Within PBEsol, chalcopyrite CGSe (uniaxial strain ε = -0.5% along [001]) is found to have a lowest zone-center optical phonon frequency (negative if imaginary) of 62.82 cm⁻¹.
tetragonal TiCrC$_2$ (P4/mmm) was studied in LDA (remark: not the ground state; doubtful), where its lowest zone-center optical phonon frequency (negative if imaginary) equals 253.1 cm⁻¹.
monoclinic HfNb (C2/m) was studied in MACE-MPA-0 (machine-learned potential), where its lowest zone-center optical phonon frequency (negative if imaginary) equals 66.85 cm⁻¹.
Within PET-OMat-S (machine-learned potential), La2O2Se (P-3m1) (-3% biaxial strain in the (0001) plane, other dimensions held) is found to have a lowest zone-center optical phonon frequency (negative if imaginary) of 104.9 cm⁻¹.
Within LDA, cubic PtIn$_4$ (Im$\bar{3}$m) is found to have a lowest zone-center optical phonon frequency (negative if imaginary) of -39.68 cm⁻¹.
B3 aluminium antimonide (+2% (001) biaxial strain) was studied in SCAN, where its lowest zone-center optical phonon frequency (negative if imaginary) equals 310.5 cm⁻¹.
Within PET-OMat-S (machine-learned potential), cubic Ca$_3$CS (Pm$\bar{3}$m) is found to have a lowest zone-center optical phonon frequency (negative if imaginary) of -96.71 cm⁻¹.
tetragonal hafnium(IV) oxide (HfO$_2$) (P4$_2$/nmc) (+3% (110) biaxial strain) was studied in PBE, where its lowest zone-center optical phonon frequency (negative if imaginary) equals -53.90 cm⁻¹ and its mean clamped-ion dielectric constant equals 4.974. In the lab, unstrained HfO2 (phase not stated) shows an electronic permittivity of 4 (from refractive index squared).
Within vdW-DF2, L12 Ni3Ge (Pm-3m) is found to have a lowest zone-center optical phonon frequency (negative if imaginary) of 160.0 cm⁻¹.
Within PET-MAD-S 1.6 (machine-learned potential), orthorhombic Ag$_2$FBr (Amm2) is found to have a lowest zone-center optical phonon frequency (negative if imaginary) of -30.99 cm⁻¹.
Within PBE, cubic hafnium nickel stannide (HfNiSn) (F$\bar{4}$3m) (at the lattice parameters of HfPdSn) is found to have a lowest zone-center optical phonon frequency (negative if imaginary) of 132.4 cm⁻¹.
rhombohedral tetraaluminium tricarbide (uniaxial strain ε = +3% along [0001]) was studied in PBEsol, where its lowest zone-center optical phonon frequency (negative if imaginary) equals 166.2 cm⁻¹.
A 2D sheet of WSSe was studied in r2SCAN, where its lowest zone-center optical phonon frequency (negative if imaginary) equals 203.2 cm⁻¹.
trigonal ordered Cd$_{0.5}$Hg$_{0.5}$Se (P3m1) (uniaxially strained by +2.4% along [1$\bar{1}$00], zero transverse strain) was studied in Stillinger-Weber (force field), where its lowest zone-center optical phonon frequency (negative if imaginary) equals 58.02 cm⁻¹.
Within PBEsol, orthorhombic YScInN$_3$ (Imm2) (under +3.6% shear between [001] and [100]) is found to have a lowest zone-center optical phonon frequency (negative if imaginary) of 113.5 cm⁻¹, a mean clamped-ion dielectric constant of 9.502 and an isotropically averaged refractive index n(λ → ∞) of 3.083.
L12 LaSn3 (Pm-3m) (+2.25% uniaxial strain along [001]) was studied in PBEsol, where its lowest zone-center optical phonon frequency (negative if imaginary) equals 53.79 cm⁻¹.
hexagonal Na$_2$MgSn (P6$_3$/mmc) (uniaxial strain ε = +2% along [0001]) was studied in PBEsol, where its lowest zone-center optical phonon frequency (negative if imaginary) equals 47.51 cm⁻¹.
Within PBEsol, tetragonal WPt (P4/nmm) is found to have a lowest zone-center optical phonon frequency (negative if imaginary) of 52.79 cm⁻¹.
rhombohedral GeSe (R3m) was studied in PBE, where its lowest zone-center optical phonon frequency (negative if imaginary) equals 98.07 cm⁻¹.
tetragonal NiAgCo$_2$ (P4mm) was studied in SevenNet-0 (machine-learned potential), where its lowest zone-center optical phonon frequency (negative if imaginary) equals 94.77 cm⁻¹.
Within PBEsol, cubic Pt$_3$Au (Pm$\bar{3}$m) is found to have a lowest zone-center optical phonon frequency (negative if imaginary) of 116.3 cm⁻¹.
Within PET-OMAD-S+D3(BJ) (machine-learned potential), hexagonal InB$_5$N$_6$ (P$\bar{6}$2m) is found to have a lowest zone-center optical phonon frequency (negative if imaginary) of -177.7 cm⁻¹.
A sheet of BiCl3 was studied in PET-MAD-S 1.6 (machine-learned potential), where its lowest zone-center optical phonon frequency (negative if imaginary) equals 36.51 cm⁻¹.
Y3AlN4 (R-3m) (on the lattice of Sc3AlN4) was studied in MACE-MPA-0 (machine-learned potential), where its lowest zone-center optical phonon frequency (negative if imaginary) equals 150.7 cm⁻¹.
Within WC, cubic lanthanum aluminium oxide (Pm$\bar{3}$m) (under +2.25% shear between [001] and [110]) is found to have a lowest zone-center optical phonon frequency (negative if imaginary) of 150.5 cm⁻¹.
monoclinic In$_3$Al$_2$As$_4$Sb (Cm) was studied in r2SCAN, where its lowest zone-center optical phonon frequency (negative if imaginary) equals 48.97 cm⁻¹.
Within PBE+D4, trigonal Ga$_2$SiTe (P3m1) (+2% (0001) biaxial strain) is found to have a lowest zone-center optical phonon frequency (negative if imaginary) of 40.91 cm⁻¹.
Within SevenNet-0 (machine-learned potential), NaLaZr2O6 (Imm2) (+3.6% biaxial strain in the (001) plane, other dimensions held) is found to have a lowest zone-center optical phonon frequency (negative if imaginary) of -63.58 cm⁻¹.
Within GFN1-xTB (tight binding), trigonal ordered Sn$_{0.375}$Si$_{0.125}$Ge$_{0.5}$ (P3m1) (-0.5% (11$\bar{2}$0) biaxial strain) is found to have a lowest zone-center optical phonon frequency (negative if imaginary) of 18.79 cm⁻¹.
hexagonal HfWN$_2$ (P$\bar{6}$m2) (uniaxial strain ε = -0.8% along [0001]) was studied in PBE, where its lowest zone-center optical phonon frequency (negative if imaginary) equals 89.55 cm⁻¹.
Within PET-OMat-S (machine-learned potential), tetragonal AgGa$_2$ (P4/mmm) is found to have a lowest zone-center optical phonon frequency (negative if imaginary) of 40.09 cm⁻¹.
Within PBE, orthorhombic HfSnO$_4$ (Cmmm) (uniaxial strain ε = -1% along [001]) is found to have a lowest zone-center optical phonon frequency (negative if imaginary) of 118.5 cm⁻¹.